First-principles data

* PtAgCu2 [P2/m], +2% biaxial strain in the (001) plane, other dimensions held: PBE DOS near E_F (about ±0.2 eV) 0.336 states/eV per atom, mean magnitude of the group velocity on the Fermi surface 7.480 10⁵ m/s
* D019 V3Sn: SevenNet-0 (machine-learned potential) heat of formation -0.03 eV/atom [lab value: V3Sn (cubic, Pm-3n): formation enthalpy = -66.9 kJ/mol (298 K)]